Compound & System & Theory & Maximum Cl–Ta–Cl valence angle [°] \\
\hline
gaseous Ta(CH2SiMe3)Cl4⁻ & doublet, anion of: tetrachloro(trimethylsilylmethyl)tantalum & ωB97X-D3(BJ) & 179 \\